When a Hf atom (bonded to 7 O at 2.00 to 2.41 Å; 0.5 Å into the amorphous SiO2 from the SiO2/HfO2 interface nearest the channel's upper face) in a stack of HfO2/SiO2 on Si(001) (model 2) is calculated with HSE06 ΔSCF (remark: atoms' shifts narrowly missed their lab check; one small model of the interface; a final state kept from drawing electrons into an empty level; the frozen core made Hf's shifts 21% too large in test molecules; includes this model's interface dipole), the Hf 4f core-level shift with respect to the mean binding energy in the a-HfO2 interior is 1.09 eV. We ran r2SCAN ΔSCF on the point defect Y_{Hf} in hafnon (HfSiO4) (charge -1, atom: Hf with 8 O at 2.09 to 2.33 Å, 3.6 Å from the defect) (remark: such values missed their lab check, which had only other elements; the frozen core may make Hf's shifts 10 to 20% too large) and found that its Hf 4f BE shift vs. pristine crystal is -0.33 eV, its Hf 4f initial-state CLS vs. defect-free bulk is -0.34 eV and its final-state relaxation contribution to the Hf 4f BE shift from the perfect-lattice value is 0.01 eV. When a Hf atom (bonded to 6 O at 1.99 to 2.25 Å; 5.1 Å into the amorphous HfO2 from the interface) in a stack of a-HfO2/a-Al2O3 stack is calculated with r2SCAN ΔSCF on HSE06 geometries (remark: atoms' shifts narrowly missed their lab check; one small model of the interface; the frozen core made Hf's shifts 21% too large in test molecules), the Hf 4f core-level shift with respect to the mean binding energy in the a-HfO2 interior is 0.21 eV. We ran HSE06 ΔSCF on r2SCAN geometries on P on O's site in monoclinic HfO2 (space group P21/c) (charge -1, on the O site with 3 Hf at 2.04 to 2.14 Å, atom: Hf with 6 O at 2.05 to 2.35 Å and 1 P at 2.38 Å, 2.4 Å from the defect) (remark: such values missed their lab check, which had only other elements; the frozen core may make Hf's shifts 10 to 20% too large) and found that its Hf 4f BE shift vs. pristine crystal is -0.97 eV.